DFT results

crystal  symmetry  method  result
tetragonal Ca2 O4 V1  I4/mmm, tetragonal  DFT (r2SCAN)  crystal density 3.91 g/cc; formation energy with respect to competing phases 17 meV/atom; cohesive energy (E_coh) 5.95 eV per atom; total DOS at the Fermi energy 0.23 per eV per atom
triclinic Al1 Ge2 H1 O6  P-1, triclinic  DFT (r2SCAN)  crystal density 3.95 g/cc; formation energy with respect to competing phases 35 meV/atom; cohesive energy (E_coh) 5.13 eV per atom
rhombohedral tricalcium tungstate (Ca3WO6)  R3, rhombohedral  r²SCAN+U  crystal density 4.98 g/cc; formation energy with respect to competing phases 30 meV/atom
monoclinic Br1 H3 Li1 N1  P21, monoclinic  optB86b-vdW  crystal density 2.16 g/cc; formation energy with respect to competing phases -19 meV/atom
monoclinic Al2 Mg3 Ni2 O8  C2/m, monoclinic  DFT-PBEsol  crystal density 4.47 g/cc
cubic Cu1 F6 Fe1 Na2  Fm-3m, cubic  r²SCAN+U  crystal density 3.54 g/cc; formation energy with respect to competing phases 152 meV/atom
monoclinic I2 Nb1 Se2  C2/m, monoclinic  r²SCAN+rVV10  crystal density 5.54 g/cc; formation energy with respect to competing phases -27 meV/atom; cohesive energy (E_coh) 3.69 eV per atom
orthorhombic Ge1 Ir1 Li2 O6  Pnn2, orthorhombic  DFT (r2SCAN)  crystal density 6.34 g/cc; formation energy with respect to competing phases 49 meV/atom; cohesive energy (E_coh) 4.64 eV per atom
rhombohedral I3 Li1 Mn1  R3c, rhombohedral  r²SCAN+U+rVV10  crystal density 4.78 g/cc; formation energy with respect to competing phases 39 meV/atom
Cl2·H2O  P2/c  r²SCAN+D4  crystal density 1.91 g/cc; formation energy with respect to competing phases 46 meV/atom
monoclinic La1 O6 Sc2 Y1  P21/m, monoclinic  DFT-PBE  crystal density 5.27 g/cc; formation energy with respect to competing phases 29 meV/atom; cohesive energy (E_coh) 7.05 eV per atom
tetragonal Cs2 Mn2 Te4 Zn1  P42/nnm, tetragonal  r²SCAN+rVV10  crystal density 5.10 g/cc; formation energy with respect to competing phases 23 meV/atom; cohesive energy (E_coh) 3.14 eV per atom